Formula, Case, Theory, Remark, ⁶⁹Ga isotropic hyperfine coupling [MHz], Dipolar hyperfine coupling T(⁶⁹Ga) (A∥ = A_iso + 2T) [MHz]
GaN, "vacancy–boron complex (Va(Ga)–B(Ga)), charge -1, spin 1, about C1 symmetry, nucleus: Ga with 4 N at 1.92 to 1.99 Å, 3.62 Å from the atom with the most spin", PBEsol on HSE06 geometries, the isotropic part lacks core polarization, -41.9, 0.52